First-principles data

intermetallic SrLa2Bi9 [P4/mmm, no. 123] by r2SCAN+SOC => electronic density of states near the Fermi level (within about 0.4 eV) 0.600 states/eV per atom
intermetallic ZrAuAl2 [P4/mmm, no. 123], neutral Al-on-Au antisite defect, 32-site supercell by LDA (VWN) => electronic density of states near the Fermi level (within about 0.4 eV) 0.376 states/eV per atom
intermetallic Nb3Au [P4/mmm, no. 123], Cu-for-Au substitution, site fraction 1/8 by DFT-r2SCAN => electronic density of states near the Fermi level (within about 0.4 eV) 0.871 states/eV per atom
P3 Pd1 Si2 [Imm2, no. 44] by N12 => electronic density of states near the Fermi level (within about 0.4 eV) 0.160 states/eV per atom
Sc3Ge2 (scandium germanide) [R-3, no. 148], neutral Sc-site vacancy (13-fold site), 30-site supercell by DFT-r2SCAN => electronic density of states near the Fermi level (within about 0.4 eV) 0.546 states/eV per atom
intermetallic Ti2Sn [P63/mmc, no. 194], Zn-for-Sn substitution, site fraction 1/12 by SG4 => electronic density of states near the Fermi level (within about 0.4 eV) 0.996 states/eV per atom
intermetallic Ta2Ru3 [I4/mmm, no. 139] by vdW-DF-cx => electronic density of states near the Fermi level (within about 0.4 eV) 0.697 states/eV per atom
Nb3WV2C6 (niobium tungsten vanadium carbide) [Pm, no. 6], neutral Nb-site vacancy (site 3 of 3), 24-site supercell by OFR2 => electronic density of states near the Fermi level (within about 0.4 eV) 0.389 states/eV per atom
hexagonal zirconium(II) oxide [P-62m, no. 189] by optB88-vdW (remark: doubtful: the average over energy may be far from the value at the Fermi level itself, and can even change the other way) => electronic density of states near the Fermi level (within about 0.4 eV) 0.096 states/eV per atom
S2 Sc6 Se1 Te3 [C2/m, no. 12], Cl-for-S substitution, x_Cl = 16.7% by r2SCAN+SOC => electronic density of states near the Fermi level (within about 0.4 eV) 0.414 states/eV per atom
intermetallic ZrTi4Co [P4/mmm, no. 123], Ta-for-Zr substitution, site fraction 1/4 by HSE03 => electronic density of states near the Fermi level (within about 0.4 eV) 0.855 states/eV per atom, DOS spin polarization near E_F 2.92 %, M_tot per cell 1.869 μ_B, largest on-site spin moment 1.534 μ_B
intermetallic NbNiCuAl [F-43m, no. 216], neutral Nb-site vacancy, 32-site supercell by r2SCAN+rVV10 => electronic density of states near the Fermi level (within about 0.4 eV) 0.350 states/eV per atom
Sc4Rh2PdZn [R-3m], neutral Pd-on-Rh antisite, 32-atom cell by r2SCAN+SOC => electronic density of states near the Fermi level (within about 0.4 eV) 0.559 states/eV per atom
Ga2Al3O8 (gallium aluminum oxide) [C2/m, no. 12] by OFR2 => electronic density of states near the Fermi level (within about 0.4 eV) 0.390 states/eV per atom
intermetallic Ca3Pt4Zn7 [P-1, no. 2], Al-for-Zn substitution (next to 3 Pt and 5 Zn), site fraction 1/14 by HISS => electronic density of states near the Fermi level (within about 0.4 eV) 0.311 states/eV per atom
Y4AsPSe2 [P2/m], Te substituting for P, 1 in 4 by DFT-HSE06 => electronic density of states near the Fermi level (within about 0.4 eV) 0.283 states/eV per atom
NbO [Pm-3m], As substituting for Nb, 1 in 12 by DFT-r2SCAN => electronic density of states near the Fermi level (within about 0.4 eV) 0.278 states/eV per atom
intermetallic Mo5RuAgAl [Pmm2, no. 25], Sn-for-Al substitution, site fraction 1/4 by r2SCAN+rVV10 => electronic density of states near the Fermi level (within about 0.4 eV) 0.598 states/eV per atom
Sc6IrTe2 [P31m], Sn substituting for Ir, 1 in 6 by DFT-r2SCAN => electronic density of states near the Fermi level (within about 0.4 eV) 0.940 states/eV per atom
B4 In1 P5 [Imm2, no. 44] by r2SCAN+SOC => electronic density of states near the Fermi level (within about 0.4 eV) 0.052 states/eV per atom
intermetallic TaVFe4 [F-43m, no. 216], neutral Ta-on-vanadium antisite defect, 24-site supercell by DFT-r2SCAN => electronic density of states near the Fermi level (within about 0.4 eV) 0.744 states/eV per atom, DOS spin polarization near E_F 30.49 %, M_tot per cell 36.12 μ_B, largest on-site spin moment 2.355 μ_B
FeNbF6 [Fm-3m], neutral Nb vacancy, 32-atom cell by optB88-vdW+U => electronic density of states near the Fermi level (within about 0.4 eV) 0.297 states/eV per atom, DOS spin polarization near E_F -91.50 %, M_tot per cell 17 μ_B, largest on-site spin moment 4.200 μ_B
HfTi3Cr3N7 (hafnium titanium chromium nitride) [I4mm, no. 107], O-for-N substitution (site 6 of 7), x_O = 14.3% by DFT-PBEsol (remark: not the ground state) => electronic density of states near the Fermi level (within about 0.4 eV) 0.464 states/eV per atom, DOS spin polarization near E_F 11.08 %, M_tot per cell 7.329 μ_B, largest on-site spin moment 2.608 μ_B
Ba2CaIn2Sb4 (barium calcium indium antimonide) [C2/m, no. 12] by DFT-HSE06 (remark: doubtful) => electronic density of states near the Fermi level (within about 0.4 eV) 0.202 states/eV per atom